amorphous SiO2 surface bearing 1.4 free OH groups per square nanometer, etch step (*O)2SiF2 + Cl2(g) → (*O)SiClF2 + *OCl (Cl2 breaking the Si-O back bond; once the site has reacted with 1 HF), at the Si that starts bonded to F at 1.58, F at 1.58, O at 1.59 and O at 1.61 Å, whose 1.61 Å bond breaks, 1.45 nm² cell
functional: r2SCAN+rVV10
remark: one patch of a glass that a learned potential made; one site of one small amorphous model; the surface is metastable, as it has a lower form
highest occupied level of the slab (before the step, relative to vacuum): -8.19 eV
lowest unoccupied level of the slab (before the step, relative to vacuum): -2.19 eV